| formula | symmetry | case | method | remark | result |
|---|---|---|---|---|---|
| HfZrN2 | P-6m2 | neutral N vacancy, 48-atom cell, from the pure elements | DFT-PBEsol | - | E$_{f}$ 3.54 eV |
| ilmenite-type ZnGeO$_{3}$ | No. 148 | point defect Se$_\text{Ge}$, sublattice concentration 1/8 | r2SCAN+rVV10 | - | ΔE$_{sub}$ 5.14 eV |
| YIrZn | Cmcm | neutral Zn-on-Ir antisite, 36-atom cell, from the pure elements | DFT-PBEsol | - | E$_{f}$ 0.71 eV |
| AgCuTl2Cl6 | I4/mmm | - | DFT-PBEsol | without LO-TO splitting | ω$_{max}$(Γ) 303 cm^-1 |